When CaBi2MnO6 in R3 is calculated with r²SCAN+U, the Bader partial charge averaged over Ca sites is 1.56 e, the Bader partial charge averaged over Bi sites is 1.90 e, the Bader partial charge averaged over Mn sites is 2.01 e and the Bader partial charge averaged over O sites is -1.23 e.
When Ce6Mg23As (cerium magnesium arsenide) in Fm-3m is calculated with r²SCAN, the Bader partial charge averaged over Ce sites is 1.10 e, the Bader partial charge averaged over Mg sites is -0.21 e and the Bader partial charge averaged over As sites is -1.81 e.
We ran r²SCAN+U+rVV10 on RbCuBr2F in P2_1/m and found that its Bader partial charge averaged over Rb sites is 0.87 e, its Bader partial charge averaged over Cu sites is 1.01 e, its Bader partial charge averaged over Br sites is -0.56 e and its Bader partial charge averaged over F sites is -0.77 e.
We ran r²SCAN+U on Sr2Cu5F14 (strontium copper fluoride) in C2/c and found that its Bader partial charge averaged over Sr sites is 1.76 e, its Bader partial charge averaged over Cu sites is 1.43 e and its Bader partial charge averaged over F sites is -0.76 e.
We ran r²SCAN on intermetallic YbGa5 in I4/mmm and found that its Bader partial charge averaged over Yb sites is 1.38 e and its Bader partial charge averaged over Ga sites is -0.28 e.
We ran r²SCAN+U on Fe7(HPO4)4(PO4)2 in P-1 and found that its Bader partial charge averaged over Fe sites is 1.55 e, its Bader partial charge averaged over H sites is 0.66 e, its Bader partial charge averaged over P sites is 3.88 e and its Bader partial charge averaged over O sites is -1.53 e.
We ran r²SCAN on Hf3ZrSn2C2 (hafnium zirconium tin carbide) in P3m1 and found that its Bader partial charge averaged over Hf sites is 1.65 e, its Bader partial charge averaged over Zr sites is 1.57 e, its Bader partial charge averaged over Sn sites is -0.99 e and its Bader partial charge averaged over C sites is -2.26 e.
When TbOsGa3 in Pm-3m is calculated with r²SCAN, the Bader partial charge averaged over Tb sites is 1.50 e, the Bader partial charge averaged over Os sites is -1.33 e and the Bader partial charge averaged over Ga sites is -0.06 e.
We ran r²SCAN on intermetallic ScCrMn in I2_12_12_1 and found that its Bader partial charge averaged over Sc sites is 1.41 e, its Bader partial charge averaged over Cr sites is -0.62 e and its Bader partial charge averaged over Mn sites is -0.79 e.
When Tl3La2TbS6 (thallium lanthanum terbium sulfide) in C2/m is calculated with r²SCAN+rVV10, the Bader partial charge averaged over Tl sites is 0.60 e, the Bader partial charge averaged over La sites is 1.91 e, the Bader partial charge averaged over Tb sites is 1.94 e and the Bader partial charge averaged over S sites is -1.26 e.
We ran r²SCAN+rVV10 on intermetallic Sr4Ga2Bi5 in P2/m and found that its Bader partial charge averaged over Sr sites is 1.39 e, its Bader partial charge averaged over Ga sites is -0.47 e and its Bader partial charge averaged over Bi sites is -0.92 e.
When V2Se3 (vanadium selenide) in P2_1/m is calculated with r²SCAN, the Bader partial charge averaged over V sites is 1.35 e and the Bader partial charge averaged over Se sites is -0.90 e.
We ran r²SCAN on EuCu2Ge2 in I4/mmm and found that its Bader partial charge averaged over Eu sites is 1.37 e, its Bader partial charge averaged over Cu sites is -0.14 e and its Bader partial charge averaged over Ge sites is -0.55 e.
When intermetallic RuGa6 in Cmcm is calculated with r²SCAN, the Bader partial charge averaged over Ru sites is -0.80 e and the Bader partial charge averaged over Ga sites is 0.13 e.
We ran r²SCAN on CaRh4B4 in P42/n and found that its Bader partial charge averaged over Ca sites is 1.46 e, its Bader partial charge averaged over Rh sites is -0.34 e and its Bader partial charge averaged over B sites is -0.02 e.
We ran r²SCAN+rVV10 on Ba2OBrF in P3m1 and found that its Bader partial charge averaged over Ba sites is 1.55 e, its Bader partial charge averaged over O sites is -1.45 e, its Bader partial charge averaged over Br sites is -0.80 e and its Bader partial charge averaged over F sites is -0.85 e.